DFT results

| Compound | Symmetry | System | Method | Remark | Result |
|---|---|---|---|---|---|
| YCu4Zn2 | I4/mmm | (100) surface, 15.9 Å film | PET-OMAD-S (machine-learned potential) | - | surface energy 1.60 J m⁻² |
| SrLaNiO₄(100) surface | I4mm, No. 107 | 5.7 Å slab | HSE12 | doubtful: this k-mesh is coarse for a metal | work function 4.68 eV |